First-principles data

wurtzite Al$_{0.75}$Sc$_{0.25}$N containing 8.33 at.% yttrium relative to total cations, (0001) film at +2% biaxial strain, one quasi-random Al32Sc12Y4N48 cell, single domain
functional: r²SCAN+rVV10
remark: not checked against measurements
elastic constant C$_{11}$: 276 GPa
elastic constant C$_{12}$: 134 GPa
elastic constant C$_{13}$: 125 GPa
elastic constant C$_{33}$: 188 GPa
elastic constant C$_{44}$: 109 GPa

wurtzite AlN alloyed with Be and Ge at 16.7% and 16.7% of the cation sites, respectively, stress-free, one quasi-random Al32Be8Ge8N48 cell, single domain
functional: DFT-r2SCAN
remark: not checked against measurements
elastic constant C$_{11}$: 392 GPa
elastic constant C$_{12}$: 125 GPa
elastic constant C$_{13}$: 97 GPa
elastic constant C$_{33}$: 386 GPa
elastic constant C$_{44}$: 119 GPa

polar orthorhombic (Pca21) HfO2 with Ce on 6.25% of the cation sites, (111) film at +1% biaxial strain, one quasi-random Hf30Ce2O64 cell, single domain, axis 1 the long one and 3 along the polarization as counted from fluorite
functional: DFT-PBEsol
remark: not checked against measurements
elastic constant C$_{11}$: 345 GPa
elastic constant C$_{22}$: 382 GPa
elastic constant C$_{33}$: 375 GPa
elastic constant C$_{23}$: 126 GPa
elastic constant C$_{13}$: 105 GPa
elastic constant C$_{12}$: 135 GPa

polar orthorhombic (Pca21) ZrO2, stress-free, single domain, axis 1 the long one and 3 along the polarization as counted from fluorite
functional: DFT (LDA)
remark: not checked against measurements
elastic constant C$_{11}$: 405 GPa
elastic constant C$_{22}$: 394 GPa
elastic constant C$_{33}$: 373 GPa
elastic constant C$_{23}$: 133 GPa
elastic constant C$_{13}$: 129 GPa
elastic constant C$_{12}$: 167 GPa